crystal, symmetry, system, method, remark, result
"Ir(111)-(2×2)-O (θ = 1/4, fcc sites)", -, "N atom (bonded to 2 C and Zr; one of 2 alike) of intact adsorbed Zr(NMe2)4, coverage 0.98 per nm²", r²SCAN ΔSCF on r²SCAN+rVV10 geometries, not checked against measurements, "N 1s binding energy shift relative to N bonded to 2 C and Zr in gas-phase Zr(NMe2)4, with the work function of the adsorbate-free surface added 0.20 eV; initial-state part of the N 1s shift (relative to N bonded to 2 C and Zr in gaseous Zr(NMe2)4, after adding the adsorbate-free surface's work function) 1.87 eV; final-state (screening) part of the N 1s shift (relative to N bonded to 2 C and Zr in gaseous Zr(NMe2)4, after adding the adsorbate-free surface's work function) -1.67 eV"
distorted cubic TaN(100) without adsorbates, -, "N atom (in C3H10NSi; bonded to H and Si, and to Ta of the surface) of reacted SiMe3(NHSiMe3) (split into C3H10NSi (on Ta) and C3H9Si (on Ta)), coverage 0.65 per nm²", RPBE ΔSCF on r²SCAN+rVV10 geometries, "not checked against measurements; the thin slab distorts; the surface is metastable, as it has a lower form; the slab is probably too thin, so it may be 0.4 eV off; other products may be lower", "core-level N 1s binding-energy shift (relative to N bonded to H and 2 Si in gaseous SiMe3(NHSiMe3), after adding the adsorbate-free surface's work function) -2.58 eV"
SiO2/Si3N4 stack, -, N atom (bonded to 3 Si at 1.71 to 1.76 Å; 1.8 Å from the defect's centre; 2.2 Å into the amorphous Si3N4 from the interface) at a Si dangling bond (backed by two N and one O) (charge +1; 1.9 Å into the amorphous Si3N4 from the interface) in a stack, r²SCAN ΔSCF on HSE06 geometries, atoms' shifts narrowly missed their lab check; one small model of the interface, E_B − ⟨E_B⟩ for N 1s (average taken inside the amorphous Si3N4 without the defect) 1.36 eV
beta-Si3N4, P63/m, "Ge on Si's site next to interstitial H, charge +1, atom: N with 1 H at 1.08 Å, 2 Si at 1.81 to 1.82 Å and 1 Ge at 1.92 Å, 1.1 Å from the defect", HSE06 ΔSCF on r²SCAN geometries, such values missed their lab check, N 1s BE shift referenced to the same crystallographic site in the pristine host 2.20 eV; N 1s core-level binding energy shift relative to the average over N sites in the perfect crystal 1.90 eV
hydroxylated m-HfO2(-111) slab with 2.3 singly coordinated and 2.3 bridge-bonded OH groups per nm² of surface, -, "N atom (in C2H7N, which has no bond to the surface; bonded to H and 2 C; donating an H bond to O) of reacted Zr(NMe2)4 (split into C6H18N3Zr (on Hf and O) and C2H7N (with H from the slab, with no bond to the surface)), coverage 0.76 per nm²", HSE06 ΔSCF on r²SCAN+rVV10 geometries, not checked against measurements; other products may be lower, N 1s binding energy shift with respect to N bound to 2 C and one Zr in gas-phase TDMAZr 0.97 eV
"InGaZnO4 (amorphous, 6.9 surface OH per nm²)", -, "N atom (bonded to 2 C and Hf, and to Ga of the surface) of intact adsorbed Hf(NMe2)4, coverage 0.86 per nm²", PBEsol ΔSCF on r²SCAN+rVV10 geometries, "not checked against measurements; one small patch, and a learned potential made the glass; the surface is metastable, as it has a lower form", N 1s XPS chemical shift vs. N bonded to 2 C and one Hf in gaseous tetrakis(dimethylamido)hafnium 0.39 eV
clean Ru(0001), -, "N atom (bonded to 2 H and N, and to Ru of the surface; one of 2 alike) of intact adsorbed N2H4, coverage 0.99 per nm²", r²SCAN ΔSCF on r²SCAN+rVV10 geometries, not checked against measurements, ΔBE(N 1s) vs. N bonded to 2 H and N in N2H4(g) after adding Φ of the adsorbate-free surface 0.14 eV; initial-state part of the N 1s XPS chemical shift relative to nitrogen with 2 H and one N as bonded neighbors in N2H4 vapor (work function of the surface before adsorption added) 3.90 eV; final-state contribution to the N 1s core-level shift relative to N bonded to 2 H and N in gas-phase N2H4 after adding the work function of the adsorbate-free surface -3.76 eV
clean (10-10) surface of AlN, -, "N atom (in C2H6N; bonded to 2 C, and to Al of the surface) of the adsorbed product of the step SiMe3(NMe2) → SiMe3* + NMe2*, coverage 1.08 per nm²", HSE06 ΔSCF on r²SCAN+rVV10 geometries, not checked against measurements; the product may have lower forms, ΔE_B(N 1s) relative to N bound to one Si and 2 C in gaseous (CH3)3SiN(CH3)2 -1.60 eV
alpha-quartz silicon dioxide, "P3221, no. 154", "Ge-for-Si substitution next to a N-for-O substitution, charge -1, atom: N with 1 Si at 1.63 Å and 1 Ge at 1.72 Å, part of the defect", PBEsol ΔSCF on r²SCAN geometries, such values missed their lab check, N 1s core-level binding energy shift relative to substitutional N on the O site in charge state -1 0.54 eV
SiO2 on the polar faces of Al0.25Ga0.75N, -, N atom (bonded to 1 Al at 1.88 Å and 3 Ga at 1.91 to 2.03 Å; 0.8 Å into the Al0.25Ga0.75N from the interface at the N face (000-1) of Al0.25Ga0.75N) in a stack, HSE06 ΔSCF, atoms' shifts narrowly missed their lab check; one small model of the interface, ΔBE(N 1s) vs. the Al0.25Ga0.75N interior mean -0.03 eV
wurtzite gallium(III) nitride, "P63mc, no. 186", "P-for-N substitution next to a N vacancy, charge +1, atom: N with 4 Ga at 1.91 to 1.99 Å, 3.2 Å from the defect", HSE06 ΔSCF on r²SCAN geometries, such values missed their lab check, N 1s binding energy shift with respect to the pristine bulk 0.61 eV
β-gallia, "C2/m, no. 12", "N-for-O substitution next to a Si-for-Ga substitution, charge 0, on the O site with 4 Ga at 1.87 to 2.07 Å and the Ga site with 4 O at 1.84 to 1.87 Å, atom: N with 1 Si at 1.70 Å and 3 Ga at 1.98 to 2.05 Å, part of the defect", HSE06 ΔSCF on r²SCAN geometries, such values missed their lab check, N 1s core-level binding energy shift relative to substitutional N on the O site in charge state -1 0.67 eV
bare W(110), -, "N atom (in C2H6N; bonded to 2 C, and to 2 W of the surface) of reacted Ta(NMe2)5 (split into C8H24N4Ta (on W) and C2H6N (on W)), coverage 0.88 per nm²", RPBE ΔSCF on r²SCAN+rVV10 geometries, not checked against measurements; other products may be lower, "N 1s core-electron binding energy shift ΔCEBE relative to the mean over non-equivalent N atoms with 2 C and Ta as bonded neighbours in Ta(NMe2)5 vapour, after adding the work function of the surface without the adsorbate 0.85 eV"
clean Mo(110), -, "N atom (in C8H24N4Ta; bonded to 2 C and Ta, and to Mo of the surface; one of 3 alike) of the adsorbed product of the step Ta(NMe2)5 → Ta(NMe2)4* + NMe2*, coverage 0.89 per nm²", PBEsol ΔSCF on r²SCAN+rVV10 geometries, not checked against measurements; the product may have lower forms, "N 1s core-electron binding energy shift ΔCEBE relative to the mean over non-equivalent N atoms with 2 C and Ta as bonded neighbours in Ta(NMe2)5 vapour, after adding the work function of the surface without the adsorbate 1.04 eV"
clean Rh(111), -, "N atom (bonded to 2 C and Zr) of intact adsorbed Zr(NMe2)4, coverage 1.01 per nm²", RPBE ΔSCF on r²SCAN+rVV10 geometries, "not checked against measurements; the hole is probably overscreened in this small cell; a charge-transfer final state, so the main line may lie higher", "N 1s binding energy shift relative to N bonded to 2 C and Zr in gas-phase Zr(NMe2)4, with the work function of the adsorbate-free surface added -0.01 eV"
diamond cubic silicon, -, "substitutional N atom next to a substitutional S atom, charge +1, atom: N with 3 Si at 1.83 to 1.84 Å, part of the defect", r²SCAN ΔSCF, such values missed their lab check; one k-point can split like atoms by about 0.3 eV, N 1s core-level binding energy shift relative to substitutional N on the Si site in charge state -1 0.81 eV; N 1s initial-state CLS vs. N_Si (q = -1) 0.65 eV; final-state screening term in ΔE_B(N 1s) relative to N_Si(q = -1) 0.16 eV
"bare NiSi(010), in the setting Pnma, whose b is the shortest axis", -, "N atom (in N2; bonded to N, and to Ni of the surface) of reacted N2O (split into N2 (on Ni) and O (on Si)), coverage 0.89 per nm²", r²SCAN ΔSCF on r²SCAN+rVV10 geometries, "not checked against measurements; the thin slab distorts; the surface is metastable, as it has a lower form; other products may be lower", "core-level N 1s binding-energy shift (relative to N bonded to N and O in gaseous N2O, after adding the adsorbate-free surface's work function) -7.38 eV; initial-state part of the N 1s shift (relative to N bonded to N and O in gaseous N2O, after adding the adsorbate-free surface's work function) -2.75 eV; final-state (screening) part of the N 1s shift (relative to N bonded to N and O in gaseous N2O, after adding the adsorbate-free surface's work function) -4.63 eV"
clean (110) surface of NiAl, -, "N atom (bonded to 2 C and Si, and to Al of the surface; one of 2 alike) of intact adsorbed SiH(NMe2)3, coverage 1.08 per nm²", r²SCAN ΔSCF on r²SCAN+rVV10 geometries, "not checked against measurements; at best metastable, as a reacted form is lower; the hole is probably overscreened in this small cell", "N 1s XPS chemical shift vs. gas-phase SiH[N(CH3)2]3 (N bonded to 2 C and Si) after adding the surface's pre-adsorption work function 0.97 eV; final-state (screening) part of the N 1s shift (relative to N bonded to 2 C and Si in gaseous SiH(NMe2)3, after adding the adsorbate-free surface's work function) -2.19 eV"
"hydroxylated α-Al2O3(0001), with 15.3 bridging OH per nm²", -, "N atom (in C6H18N3Zr; bonded to 2 C and Zr; one of 3 alike) of the adsorbed product of the step O-H* + Zr(NMe2)4 → O-Zr(NMe2)3* + HNMe2, coverage 0.73 per nm²", PBEsol ΔSCF on r²SCAN+rVV10 geometries, not checked against measurements; the product may have lower forms, N 1s binding energy shift with respect to N bound to 2 C and one Zr in gas-phase TDMAZr -1.46 eV
"bare CoSi2(111), ending in a Si-Co-Si trilayer", -, "N atom (in H7NSi3; bonded to 3 Si, and to Si of the surface) of reacted trisilylamine (split into H7NSi3 (on Co and Si), H (on Co) and H (on Co and Si)), coverage 0.91 per nm²", PBEsol ΔSCF on r²SCAN+rVV10 geometries, not checked against measurements; other products may be lower, "nitrogen 1s core-electron binding energy shift (ΔCEBE) from N bonded to 3 Si in gaseous SiH3(NSi2H6), after addition of the work function of the surface without adsorbate -0.66 eV"
clean (110) surface of RuAl, -, "N atom (bonded to 2 C and Sn, and to Ru of the surface; one of 2 alike) of intact adsorbed Sn(NMe2)4, coverage 1.00 per nm²", PBEsol ΔSCF on r²SCAN+rVV10 geometries, "not checked against measurements; partly dissociated, with a bond stretched by over 18%; at best metastable, as a reacted form is lower", "N 1s core-electron binding energy shift (ΔCEBE) relative to N attached to 2 C and one Sn in gaseous TDMASn, corrected by adding the work function of the surface without adsorbates -0.72 eV"
SiO2/GaN stack with interfaces on the polar GaN faces, -, N atom (bonded to 1 H at 1.02 Å and 3 Ga at 1.93 Å; 0.9 Å into the GaN from the interface at the N face (000-1) of GaN) in a stack, HSE06 ΔSCF, atoms' shifts narrowly missed their lab check; one small model of the interface, ΔBE(N 1s) vs. the GaN interior mean 0.56 eV